formula; symmetry; case; method; remark; result
amorphous Si3N4 with 4.3×10¹⁴ cm⁻² NH2 and 4.3×10¹⁴ cm⁻² NH; -; "tetrakis(dimethylamido)hafnium adsorbed on a full inhibitor layer of benzotriazole (bound by benzotriazole + NH2* → C6H4N3* + NH3; 3.4 per nm²), less one molecule per cell,, 1.16 nm² cell"; transition-state theory on HSE06-D3(BJ)//r²SCAN+rVV10; "not checked against measurements; one patch of a glass that a learned potential made; the slab has a lower form; with estimated vibrations"; "Arrhenius desorption activation energy of the intact molecule at 250 °C 0.98 eV; log10 of the first-order rate constant for molecular desorption in s⁻¹ at 150 °C 7.4; log10 of the first-order rate constant for molecular desorption in s⁻¹ at 250 °C 9.6; log10 of the first-order rate constant for molecular desorption in s⁻¹ at 350 °C 11.1"
amorphous InGaZnO4; -; "Ga atom (neighbours O at 1.82, 1.84, 1.84 and 1.87 Å; nearest metal Ga at 3.08 Å), defect-free, quenched sample 2"; r²SCAN ΔSCF; "not checked against measurements; a learned potential made the glass"; Ga 2p BE shift vs. mean Ga BE of the defect-free film -0.04 eV
an isolated pair of neutral Ge and Y atoms; -; lowest electronic state found, head-on collision, by centre-of-mass energy; scalar-relativistic ωB97M-V; not checked against measurements; "internuclear separation at closest approach for E = 1 eV 1.974 angstrom; internuclear separation at closest approach for E = 3 eV 1.854 angstrom; internuclear separation at closest approach for E = 10 eV 1.637 angstrom; internuclear separation at closest approach for E = 30 eV 1.388 angstrom; internuclear separation at closest approach for E = 100 eV 1.098 angstrom; internuclear separation at closest approach for E = 300 eV 0.840 angstrom"
MoOCl4 on the (321) surface of molybdenum precovered with 10.8 oxygen atoms per nm²; -; 1.11 nm² cell; optB88-vdW//rev-vdW-DF2; "the same calculation in rev-vdW-DF2 missed its lab check on clean surfaces; the layer rearranges into a higher form than its reference, and a lower one may exist; it may split as it lands"; "adsorption energy, with more negative values meaning stronger binding -3.35 eV; ΔΔE_ads vs. clean surface (positive = weaker binding) 3.44 eV"
a (111) superlattice of perovskite SrTiO3 and BaZrO3; -; 3 and 1 cation planes in turn, stress-free, space group P1, pseudocubic axes a ≤ b ≤ c, single domain at 0 K and fixed strain; DFT-PBEsol; "the same calculation in r2SCAN+rVV10 missed its lab check; functionals disagree on how polar it is; the cell is polar, so this may be a frozen ferroelectric's response; its symmetry isn't settled; omits the quantum motion that keeps real SrTiO3 non-polar"; "⟨εs⟩ 413; out-of-plane static dielectric constant 194; static κ along the a axis 419; b-axis static dielectric constant 356; εc(0) 463"
non-crystalline SiCN hydrogenated to 21 at.% H (cell formula Si46N32C26H28); -; one Kr atom, at one cell's bottleneck, in a ring of 9 Si, 4 C and 5 N atoms, centred 1.28 Å from the nearest atom of the undisturbed glass, closest contact Kr to H 2.17 Å; rev-vdW-DF2 on r²SCAN+rVV10 geometries; "not checked against measurements; the glass is a bond-switching model"; "percolation barrier for permeation through the glass, measured from the free gas 3.56 eV; migration barrier from the lowest-energy site to the highest saddle point on the most favorable path through the glass 3.13 eV"
N_Se in free-standing monolayer 2H-MoSe2; -; -; rev-vdW-DF2; "a lower bound, as the guest's own compounds aren't counted; not checked against measurements"; "neutral dopant formation energy in Mo-rich conditions with N2(g) as the N reference 0.40 eV; neutral dopant formation energy in Se-rich conditions with N2(g) as the N reference 1.33 eV"
vitreous TiO2; -; reaction Ti-O + NH3 → Ti-NH2 + H-O of one molecule with one Ti-O bond, at one 2.02 Å bond picked as typical, with the attacked Ti bonded to 6 O, and the leaving O to 3 Ti at angles of 109° and 129° to the bond, with the molecule beside it, before it reacts; r²SCAN+rVV10; "a learned potential made the glass; other bonds change too"; "Bader charge on Ti at the site of attack 2.28 e; Bader effective charge of the departing O atom -1.12 e; Bader charge of the molecule-derived N -1.31 e; AIM charge on the hydrogen atom being transferred 0.50 e"
Si (Fd-3m) with N on 0.781% of the Si sites (3.9×10²⁰ cm⁻³); -; periodic array of neutral dopants, at the undoped r2SCAN lattice, site symmetry 3m, no spin-orbit coupling; LAK on r²SCAN geometries; "not checked against measurements; another form is close in energy, and other methods may prefer it"; rms electron–impurity matrix element times supercell volume at momentum transfer 0.58 Å⁻¹, 0.04 eV from the band edge 130 eV Å³
Pt5HgP; P4/mmm; r2SCAN structure; LAK + Boltzmann transport with a constant mean free path; not checked against measurements; "transverse orbital magnetoresistance ratio averaged over three axes for field times mean free path of 100 T nm 1.9 %; transverse orbital magnetoresistance ratio averaged over three axes for field times mean free path of 1000 T nm 40 %; longitudinal Lorentz-force magnetoresistance Δρ/ρ0 (three-axis mean, B × mean free path = 100 T nm) 0.65 %; longitudinal Lorentz-force magnetoresistance Δρ/ρ0 (three-axis mean, B × mean free path = 1000 T nm) 13 %"
bare CoSi2(111), ending in a Si-Co-Si trilayer; -; "O atom (in C3H5O; bonded to C, and to Si of the surface) of reacted EtCOOH (split into C3H5O (on Co and Si) and OH (on Si)), coverage 0.91 per nm²"; RPBE ΔSCF on r²SCAN+rVV10 geometries; "its lab check passed, but had no case like this; other products may be lower"; BE(O 1s) relative to the Fermi edge with single-line experimental calibration 531.68 eV
clean (001)-oriented C54 TiSi2 surface; -; "C atom (bonded to 3 H and Al, and to Ti of the surface; one of 3 alike) of intact adsorbed AlMe3, coverage 0.64 per nm²"; r²SCAN+rVV10; "the thin slab distorts; the surface is metastable, as it has a lower form; a bond of the surface opens"; "distance from C to its nearest bonded H neighbour 1.09 angstrom; max. C-H bond distance 1.11 angstrom; bond length d(C-Al) 2.12 angstrom; length of the C-Ti bond to the substrate 2.35 angstrom; z − z(top heavy atom of the adsorbate-free surface) 2.2 angstrom"
the gas-phase reaction Sn(allyl)2 → Sn(allyl) + allyl; -; -; PBE0-D3(BJ); -; "shortest Sn-C bond length to the leaving ligand in the reactant 2.254 angstrom; maximum Sn–C bond distance to the dissociating ligand in the undissociated reactant 4.102 angstrom; sum of Wiberg-Mayer bond orders to the leaving ligand 0.81; relaxed bond stiffness (inverse compliance) of the bond being cleaved 137 N/m; Q_Bader(L), L = leaving ligand, reactant geometry -0.45 e; unrelaxed electronic dissociation energy 239 kJ/mol"
an interstitial N2 molecule in amorphous In-Ga oxide (In:Ga = 1:1); -; at a site beside a void where it rests at charge 0 as an N2 molecule, with N bonded to no metal, and N bonded to no metal, Fermi level at the conduction band minimum, against N2 gas; DFT-HSE06; "a learned potential made the glass; not checked against measurements; without dispersion; one site in one model"; defect formation energy E^f[X^q] for q = 0 1.54 eV
wurtzite beryllium oxide; No. 186; oxygen vacancies, neutral, averaged over directions; r²SCAN + T-matrix and Boltzmann transport; "this method missed its lab check; a lower structure may have been missed; this charge state may not be the stable one"; "defect concentration nd that lowers κL by 10% at 300 K 1.6e+19 cm^-3; defect concentration nd that lowers κL by 50% at 300 K 2.2e+20 cm^-3"
Ge(100) (2×1) reconstructed surface with every dimer atom capped by one H; -; reaction Ge-H* + SnCl4 → Ge-Cl* + SnHCl3, 1.28 nm² cell; r²SCAN+rVV10; not checked against measurements; "ΔEr for forming the adsorbed products from the non-interacting reactants -0.40 eV; reaction energy including product desorption, relative to the separated reactants -0.05 eV; desorption energy E_des of the gas-phase product 0.35 eV"
wurtzite GaN; P63mc; Zn on Ga's site, in its lowest form at each charge; DFT-r2SCAN; not checked against measurements; "V_rel (q = 0) 1.2 Å^3; formation energy sensitivity to equibiaxial tensile strain in the (001) plane for the defect with charge 0, ∂E_form/∂ε 8 meV/%; dE_f/dε for uniaxial stress ∥ [100] (ε > 0 in tension, q = 0, min. over orientations) -34 meV/%; dE_f/dε for uniaxial stress ∥ [100] (ε > 0 in tension, q = 0, max. over orientations) 21 meV/%"
antipolar HfO2 (orthorhombic, Pbca, No. 61) with cation-site occupancies of 12.5% Al and 6.25% Ge and a compensating O-site vacancy fraction of 3.12%; -; stress-free, one quasi-random Hf26Al4Ge2O62 cell; DFT-PBEsol; "not checked against measurements; the polar phase is strongly distorted"; energy relative to the polar orthorhombic Pca2_1 phase 3.1 meV per formula unit
HfO2:La (Pca2₁, 6.25% cation-site substitution, 1.56% of O sites vacant for charge balance); -; (111) film at -1% biaxial strain, one quasi-random Hf30La2O63 cell; r²SCAN+rVV10; not checked against measurements; "mean static dielectric constant at fixed strain 21.4; clamped out-of-plane dielectric constant of the film (static) 22.5; average high-frequency dielectric constant ε∞ 4.72; static k value along the long a-axis at fixed strain 19.5; static dielectric constant along b at fixed strain 22.4; εc at fixed strain (static, polar axis) 22.3"
amorphous SiO2 with 4.1 OH/nm²; -; "reaction O-SiH2(NEt2)* → O-SiH2(NHEt)* + CH2=CH2 (alkene elimination; following O-H* + SiH2(NEt2)2 → O-SiH2(NEt2)* + HNEt2; the grafted Si is bonded to one O of the surface), 1.45 nm² cell"; r²SCAN+rVV10; "not checked against measurements; one patch of a glass that a learned potential made"; "ΔE to the non-interacting products (reaction energy) 1.07 eV; reaction energy including product desorption, at the best site found 0.98 eV; surface reaction energy excluding product desorption 0.96 eV; desorption energy E_des (gaseous product) 0.11 eV"
Cu2O(100) with 5.6 bridging OH per nm² (a model of copper's native oxide); -; reaction O-H* + Ru(cymene)(chd) → O-Ru(cymene)(chd·H)* (Ru(cymene)(chd) = (1,3-cyclohexadiene)(p-cymene)ruthenium), 1.43 nm² cell, gas at 10 Pa; transition-state theory on HSE06-D3(BJ)//r²SCAN+rVV10; "r2SCAN+rVV10 missed its lab check on sticking probabilities; a lower path may exist"; log10(k_rev/s⁻¹) at 250 °C 7.7
the aqueous cleavage of the Si-C bond of Si(OH)3-CH2SiH3 (a cluster model of SiC or SiCO) by two HF; -; 3 further explicit waters, etchant at 1 mol/L, its parts already together, associative path; ωB97M-V/C-PCM//B3LYP-D4; "this method missed its lab check; the change with temperature is unreliable"; common logarithm of the transition-state theory (TST) rate per bond per second with 1 molar pre-associated etchant at 80 °C -14.3
wurtzite AlN with Zn on 8.33% of the cation sites and Ti on 8.33% of the cation sites; -; (0001) film at +1% biaxial strain, one quasi-random Al40Zn4Ti4N48 cell; r²SCAN+rVV10; -; "(Z*11 + Z*22)/2 of Al, mean, with axis 3 along c 2.60 e; mean Z*∥(Al), parallel to c 2.77 e; (Z*11 + Z*22)/2 of Zn, mean, with axis 3 along c 1.80 e; mean Z*∥(Zn), parallel to c 2.08 e; (Z*11 + Z*22)/2 of Ti, mean, with axis 3 along c 3.38 e; mean Z*∥(Ti), parallel to c 4.12 e"
polar o-phase (Pca21) HfO2 (001) layer between two grounded Si-terminated WSi2 (001) contacts; -; 8 cation planes thick, tetragonal WSi2 strained to fit the film, abrupt single-domain model, polarization counted from cubic fluorite; LDA on r²SCAN+rVV10 geometries; "the same calculation in r2SCAN+rVV10 missed its lab check; includes any change in the interface's bonding"; change in electron Schottky barrier height on polarization reversal (P away from minus toward the electrode) -0.60 eV